{"formula": "an O vacancy with added N near the interface of amorphous Al2O3 on ZnO(11-20)", "case": "0.5 Å into the ZnO from interface 1", "xc": "HISS", "remark": "one site in one model; the defect moves or rebonds away from this site; includes a wider rearrangement of the stack; an unsure charge correction; its depth differs with its charge; the same calculation in HSE06 missed its lab check", "transition level above valence band of ZnO (+5/+3) [eV]": 0.99}